Computed values

a-InGaZnO4 obtained at a quenching rate of 270 K ps⁻¹, Ga atom (bonded to 5 O at 1.89 to 2.13 Å), quenched sample no. 5, free of defects by r2SCAN with semicore states (remark: such values missed their lab check; a learned potential made the glass) → ⁷¹Ga C_Q -23.6 MHz